Ga3PAsSb (P3m1) by PET-OMat-S (machine-learned potential) (remark: without LO-TO splitting) => maximum zone-center phonon frequency (no LO-TO splitting) 327 cm-1